Simulation summary

- pristine Ru(0001), reaction HfCl4 → HfCl3* + Cl* at a full inhibitor layer of N,N-dimethylaniline (bound by PhNMe2 → C8H10N* + ½ H2; 1.9 per nm²), surface cell area 1.57 nm²: r2SCAN+rVV10 (remark: not checked against measurements; the inhibitors move aside, over an unknown barrier; the top may be a constrained point on the way into the layer) transition-state energy (relative to the separated reactants) 0.88 eV, shift of the transition-state energy by the inhibitor (inhibited less uninhibited surface, each at its best site) 3.70 eV
- amorphous Si$_3$N$_4$, surface groups: 4.3 NH$_2$/nm² + 4.3 NH/nm², reaction N-H* + HfCl4 → N-HfCl3* + HCl at a full inhibitor layer of benzotriazole (bound by benzotriazole + NH2* → C6H4N3* + NH3; 3.4 per nm²), less one molecule per cell,, surface cell area 1.16 nm²: optB88-vdW//r2SCAN+rVV10 (remark: not checked against measurements; from a constrained structure, not a true saddle; its edge-sharing tetrahedra may be unusually reactive; one patch of a glass that a learned potential made; the slab has a lower form) transition-state energy (relative to the separated reactants) -0.19 eV, activation barrier (from the adsorbed state) 1.21 eV, shift of the transition-state energy by the inhibitor (inhibited less uninhibited surface, each at its best site) 1.04 eV
- amorphous SiO$_2$ with 4.1 OH/nm², reaction [C6H4N3]* + MoO2Cl2 → Cl* + [C6H4N3]MoO2Cl at a full inhibitor layer of benzotriazole (bound by benzotriazole + OH* → C6H4N3* + H2O; 2.1 per nm²), surface cell area 1.45 nm²: r2SCAN+rVV10 (remark: not checked against measurements; an unconfirmed saddle; one patch of a glass that a learned potential made; the slab has a lower form) transition-state energy (relative to the separated reactants) 0.30 eV, activation barrier (from the adsorbed state) 1.42 eV
- a-AlN, reaction Al-N + NH3 → Al-NH2 + H-N of one molecule with one Al-N bond, one typical reaction site, bond length 1.84 Å, first shell of the attacked Al: 4 N, of the leaving N: 4 Al at 85°, 126° and 129° to the bond: r2SCAN on r2SCAN+rVV10 geometries (remark: barely checked against measurements; a learned potential made the glass; other bonds change too; probably about 0.2 eV too low, to judge by coupled cluster on molecules; the search is unsure in glasses with a metal; the attacked bond doesn't fully break; includes a lasting rearrangement of the glass) transition-state energy (relative to the free gas and the empty glass) 3.25 eV
- clean TiN (100) facet, reaction [C6H6N]* + Zr(NMe2)4 → NMe2* + [C6H6N]Zr(NMe2)3 (Zr(NMe2)4 = tetrakis(dimethylamido)zirconium) at a full inhibitor layer of aniline (bound by aniline → C6H6N* + ½ H2; 4.5 per nm²), surface cell area 1.78 nm²: rev-vdW-DF2//r2SCAN+rVV10 (remark: not checked against measurements; from a constrained structure, not a true saddle) transition-state energy (relative to the separated reactants) 3.85 eV
- amorphous HfO$_2$ with 6.7 OH/nm², reaction Hf(NMe2)4 → HfC8H24N4(H)* (in which the surface's O-H bond parts, with what it took from the surface in brackets; Hf(NMe2)4 = tetrakis(dimethylamido)hafnium) at a full inhibitor layer of butylphosphonic acid (bound by BuPO3H2 + OH* → PC4H10O3* + H2O; 3.3 per nm²), surface cell area 1.19 nm²: ωB97M-V//r2SCAN+rVV10 (remark: not checked against measurements; an unconfirmed saddle; one patch of a glass that a learned potential made) transition-state energy (relative to the separated reactants) 0.39 eV, activation barrier (from the adsorbed state) 1.26 eV, shift of the transition-state energy by the inhibitor (inhibited less uninhibited surface, each at its best site) 3.03 eV
- pristine Mo(110), reaction GaMe3 → GaMe2* + Me* (GaMe3 = trimethylgallium) at a full inhibitor layer of aniline (bound by aniline → C6H6N* + ½ H2; 2.6 per nm²), surface cell area 1.54 nm²: r2SCAN+rVV10 (remark: not checked against measurements; an unconfirmed saddle; the inhibitors move aside, over an unknown barrier) transition-state energy (relative to the separated reactants) 1.44 eV, activation barrier (from the adsorbed state) 2.15 eV
- amorphous Al$_2$O$_3$ with 7.2 OH/nm², reaction O-H* + AlMe3 → O-AlMe2* + CH4 (AlMe3 = trimethylaluminium) at a full inhibitor layer of acetic acid (bound by AcOH + OH* → C2H3O2* + H2O; 5.4 per nm²), less one molecule per cell,, surface cell area 1.11 nm²: r2SCAN+rVV10 (remark: not checked against measurements; an unconfirmed saddle; one patch of a glass that a learned potential made; the reference layer relaxed to a lower form; the slab has a lower form) transition-state energy (relative to the separated reactants) -0.34 eV, activation barrier (from the adsorbed state) 1.16 eV, shift of the transition-state energy by the inhibitor (inhibited less uninhibited surface, each at its best site) 1.18 eV
- pristine Cu(100), reaction HfCl4 → HfCl3* + Cl* at a full inhibitor layer of (dimethylamino)trimethylsilane (bound by SiMe3(NMe2) → SiC5H14N* + ½ H2; 2.0 per nm²), less one molecule per cell,, surface cell area 1.01 nm²: rev-vdW-DF2//r2SCAN+rVV10 (remark: not checked against measurements) transition-state energy (relative to the separated reactants) -1.03 eV, activation barrier (from the adsorbed state) 0.29 eV, shift of the transition-state energy by the inhibitor (inhibited less uninhibited surface, each at its best site) -0.22 eV, reaction energy (from the separated reactants to the adsorbed products) -1.06 eV
- Si(111) with one H bonded to every outermost Si atom, etch step Cl(g) → Cl (on the site's own Si), with none of the surface's bonds parted (the first reaction of Cl• near the Si-Si back bond of (*Si)3SiCl), 1.15 nm² supercell: RPBE//r2SCAN+rVV10 (remark: r2SCAN+rVV10 missed its lab check on barriers; a barrierless path may exist; another bond may react more easily; its electronic state is in doubt; semilocal DFT tends to lower or remove radicals' barriers; the etchant has already bound at the start; the saddle may be that of another motion; without the halogen atom's spin-orbit coupling) transition-state energy (relative to the separated reactants) -0.71 eV
- pristine W(110), reaction Mo(cht)(CO)3 → C10H7MoO3* + H* (by C-H scission; Mo(cht)(CO)3 = tricarbonyl(cycloheptatriene)molybdenum) at a full inhibitor layer of bis(dimethylamino)dimethylsilane (bound by SiMe2(NMe2)2 → SiC4H12N* + C2H6N*; 1.3 per nm²), surface cell area 1.48 nm²: rev-vdW-DF2//r2SCAN+rVV10 (remark: not checked against measurements; the inhibitors move aside, over an unknown barrier; the top may be a constrained point on the way into the layer) transition-state energy (relative to the separated reactants) 1.05 eV, shift of the transition-state energy by the inhibitor (inhibited less uninhibited surface, each at its best site) 6.30 eV
- silicon-rich hydrogenated amorphous silicon nitride (SiN:H) with 13% H (modelled as Si52N56H16), reaction Si-H + HF → Si-F + H2 of one molecule with one Si-H bond, at one 1.48 Å bond picked as typical, with the attacked Si bonded to 1 H and 3 N, and the leaving H to 1 Si: r2SCAN on r2SCAN+rVV10 geometries (remark: barely checked against measurements; the glass is a bond-switching model; probably about 0.2 eV too low, to judge by coupled cluster on molecules) transition-state energy (relative to the free gas and the empty glass) 1.34 eV, activation barrier (from the molecule's lowest state beside the bond) 1.66 eV
- clean TiSi$_2$(001) with the C54 structure, reaction Hf(NMe2)4 → C8H23HfN4* + H* (by C-H scission; Hf(NMe2)4 = tetrakis(dimethylamido)hafnium) at a full inhibitor layer of aniline (bound by aniline → C6H6N* + H*; 4.5 per nm²), surface cell area 1.57 nm²: r2SCAN+rVV10 (remark: not checked against measurements; a higher saddle may lie on the way; the inhibitors move aside, over an unknown barrier; the slab has a lower form) transition-state energy (relative to the separated reactants) 2.12 eV, activation barrier (from the adsorbed state) 2.76 eV, shift of the transition-state energy by the inhibitor (inhibited less uninhibited surface, each at its best site) 4.58 eV
- porous organosilica glass (SiCOH) with Me/Si = 2/3 (simulation cell: Si$_{27}$C$_{18}$O$_{45}$H$_{54}$), reaction Si-O + HBr → Si-Br + H-O of one molecule with one Si-O bond, lowest value found among bonds of this type: PBE0-D3(BJ) on r2SCAN+rVV10 geometries (remark: barely checked against measurements; the glass is a bond-switching model; probably about 0.2 eV too low, to judge by coupled cluster on molecules) transition-state energy (relative to the free gas and the empty glass) 0.77 eV